Calculated properties

According to LDA, MnP-type PtSi (010) (5.4 Å film) (remark: doubtful: it includes the strain energy of another functional's geometry) has a surface energy per unit area of 1.94 J/m2.

At the PBEsol level, the (11-20) surface of In4GaP2As3 [R3m] (4.2 Å film) shows a surface energy per unit area of 0.46 J/m2.

According to SevenNet-l3i5 (machine-learned potential), the (010) surface of Ni2Ge [Pnma] (7.6 Å film) has a surface energy per unit area of 1.39 J/m2.

According to PBEsol, AlIn₅As₆ (010) [Cm] (12.8 Å film) has a surface energy per unit area of 0.55 J/m2.

According to PET-MAD-S 1.6 (machine-learned potential), SnSi₂CGe₂ (100) [Imm2] (3.8 Å film) has a surface energy per unit area of 0.98 J/m2.

According to SevenNet-0 (machine-learned potential), ordered Zr₀.₅Ti₀.₅O₂ (100) [Pmma] (3.9 Å film) has a surface energy per unit area of 0.59 J/m2.

At the PBEsol level, WIrO₄ (100) [Cmmm] (6.5 Å film) shows a surface energy per unit area of 1.61 J/m2.

According to PBEsol, the (001) surface of MnFeGaAs [P21] (4.7 Å film) has a surface energy per unit area of 1.22 J/m2.

According to MACE-MPA-0 (machine-learned potential), the (11-20) surface of ZrTaC2 [R-3m] (4.8 Å film) has a surface energy per unit area of 3.15 J/m2.

At the PBEsol level, rocksalt AlN (110) (8.6 Å film) shows a surface energy per unit area of 3.35 J/m2.

According to PET-OMat-S (machine-learned potential), Hf₂TiC₃ (001) [Immm] (9.6 Å film) has a surface energy per unit area of 3.11 J/m2.

At the PBEsol level, the (110) surface of TaVRu2 [P4/mmm] (6.2 Å film) shows a surface energy per unit area of 2.93 J/m2.